Simulation summary

- trigonal ScCu₃Ga₂O₆ (scandium copper gallium oxide) [P3̄m1, #164]: r2SCAN ΔEf -1.84 eV per atom
- tetragonal AlB₂N₂P [I4̄m2, #119]: r2SCAN harmonic mean of the directional hole effective masses 0.393 m_e, G_Hill 175.7 GPa, Hill-averaged Young's modulus 416.9 GPa, c11 493.0 GPa, c12 28.64 GPa
- MgCa2S3 [Immm]: r2SCAN harmonic mean of the directional hole effective masses 0.543 m_e, G_Hill 44.30 GPa, Hill-averaged Young's modulus 108.6 GPa, ν_VRH 0.226, speed of sound (longitudinal, polycrystalline) 6.932 km s⁻¹
- Cu2SiS3 [Cmc21], +2.25% biaxial strain in the (010) plane: r2SCAN lowest q = 0 optical phonon frequency ν_opt (minus sign if imaginary) 69.94 cm^-1, mean clamped-ion dielectric constant 7.917, directionally averaged long-wavelength refractive index 2.814
- rhombohedral Pb₂MgSnTe₄ (lead magnesium tin telluride) [R3m, #160], -2% biaxial strain in the (11-20) plane: CHGNet 0.3.0 (machine-learned potential) V/N 32.4 Å^3/atom
- MgCuP [P4/nmm]: OFR2 ΔEf -0.44 eV per atom
- Y5InN6 [P2/m], +2.4% biaxial strain in the (010) plane, other dimensions held: optB88-vdW computed minimum direct band gap 0.675 eV
- monoclinic BGaIn₂P₄ [Pm, #6]: LAK (remark: doubtful: it includes the strain energy of another functional's geometry) ΔEf -0.28 eV per atom
- tetragonal intermetallic V₃NbRu₂ [P4/mmm, #123]: SG4 ΔEf -0.19 eV per atom
- tetragonal Cl₂F₂KMn [P4/mmm, #123]: HSE06 maximum local spin moment 3.983 μB
- Zr2WGe2Si4 [C222], on the lattice of Ta2WGe2Si4: PBEsol bulk resistivity at room temperature 14.6 uOhm cm
- tetragonal AgHg₂InSe₄ (silver mercury indium selenide) [I4̄2m, #121]: SOGGA (remark: without LO-TO splitting) maximum zone-center phonon frequency (no LO-TO splitting) 201 cm^-1
- HfZrO4 [I-4m2], -1.5% biaxial strain in the (001) plane: r2SCAN V/N 13.9 Å^3/atom
- Ta2W2MoN5 [P3m1], +2.4% uniaxial strain along [0001]: PBEsol a 2.864 Å, lattice parameter c 14.61 Å, mass per unit volume 14.33 g/cm^3, nearest-neighbor distance averaged over all atoms 2.188 Å, minimum first-shell coordination distance d_min of N 2.157 Å, maximum first-shell N–neighbour separation r_max 2.243 Å
- Cu2CdSnS2Te2 [Fmm2], at 1 GPa: LDA electronic DOS in a window of about ±0.2 eV centered on the Fermi energy 0.087 states/eV per atom
- Ta4Pt [Fmmm]: HSE06 V/N 17.4 Å^3/atom
- rhombohedral AlAs₃Ga₄N₂ [R3m, #160]: r2SCAN ΔEf -0.29 eV per atom
- triclinic Ga₂MnOS₃ [P1, #1]: PBEsol ΔEf -0.88 eV per atom
- monoclinic C₂HgN₂S₂ [P2₁/c, #14]: GW (G₀W₀@HSE06) computed band gap Eg 5.05 eV
- Sc2O2S [P-3m1]: MACE-MPA-0+D3(BJ) (machine-learned potential) lowest q = 0 optical phonon frequency ν_opt (minus sign if imaginary) 164.4 cm^-1
- rhombohedral La₂AlGaO₆ (lanthanum aluminum gallium oxide) [R3̄, #148]: r2SCAN static dielectric constant κ 27.6
- rhombohedral SnIn₂Te₄ (tin indium telluride) [R3̄m, #166]: r2SCAN+SOC computed band gap Eg 0.00 eV
- tetragonal intermetallic Au₄Ag [I4/mmm, #139]: PET-OMat-S (machine-learned potential) ΔEf -0.03 eV per atom
- trigonal C₅Si₄Ti [P3m1, #156]: r2SCAN+D3(BJ) electron effective mass 1.03 m_e